First-principles data

[GGA-PBEsol] V-phase Sc2AlSi2: density of electronic states g(E) within roughly 0.4 eV on either side of the Fermi level = 0.381 states/eV per atom
[rev-vdW-DF2] Y2GaSnGe (space group P2_1/m): density of electronic states g(E) within roughly 0.4 eV on either side of the Fermi level = 0.533 states/eV per atom
[HSE] Fe5Si3 (space group P63/mcm), Li substituting for Fe (15-fold site), 1 in 20: density of electronic states g(E) within roughly 0.4 eV on either side of the Fermi level = 0.245 states/eV per atom, degree of spin polarisation around EF = -20.34 %, total spin moment per cell = 38.37 μB, largest local spin magnetic moment μ_spin = 2.590 μB
[rVV10] Hf2NbMn3 (space group P4/mmm): density of electronic states g(E) within roughly 0.4 eV on either side of the Fermi level = 0.960 states/eV per atom, degree of spin polarisation around EF = -32.78 %, largest local spin magnetic moment μ_spin = 1.376 μB
[vdW-DF2] Ta3Nb5Co8 (space group Cm): density of electronic states g(E) within roughly 0.4 eV on either side of the Fermi level = 0.810 states/eV per atom
[HSE03+SOC] Sc3Zr (space group C2/m), Lu incorporated on the Sc sublattice (site 1 of 3), 1-in-24 replacement: density of electronic states g(E) within roughly 0.4 eV on either side of the Fermi level = 1.329 states/eV per atom
[HSE] TiMo2SiC4 (space group P3m1), neutral Ti monovacancy, calculated in a cell of 32 atoms: density of electronic states g(E) within roughly 0.4 eV on either side of the Fermi level = 0.223 states/eV per atom
[LAK] RuGa (space group P4/mmm), neutral Ga vacancy, under -1.5% of biaxial strain in the (001) plane, 32-atom cell: density of electronic states g(E) within roughly 0.4 eV on either side of the Fermi level = 0.882 states/eV per atom
[HSE06+D3(BJ)] Ta2Sn2S7Se (space group P3m1), Sb incorporated on the S sublattice (site 1 of 7), 1-in-28 replacement: density of electronic states g(E) within roughly 0.4 eV on either side of the Fermi level = 0.258 states/eV per atom
[HSE] Zr3NbGa2C2 (space group P3m1), neutral Ga monovacancy (next to 6 Ga, 3 Nb and 3 Zr), calculated in a cell of 32 atoms: density of electronic states g(E) within roughly 0.4 eV on either side of the Fermi level = 0.332 states/eV per atom
[rVV10] Hf4Se7Te (space group P3m1), Sb substituting for Se (site 6 of 7), 1 in 21: density of electronic states g(E) within roughly 0.4 eV on either side of the Fermi level = 0.257 states/eV per atom
[SOGGA11] NbMoO4 (space group I-4m2): density of electronic states g(E) within roughly 0.4 eV on either side of the Fermi level = 0.275 states/eV per atom